Heusler AuAgZn$_{2}$, Vac$_{Zn}$[0] center, 32 atoms per supercell, pure elements as reference
functional: revTPSS
remark: doubtful: it includes the strain energy of another functional's geometry
formation energy: 1.00 eV

HfNbS4 (P-3m1), neutral Nb vacancy, 24-atom cell, from the pure elements
functional: PBE+D3(BJ)
formation energy: 4.93 eV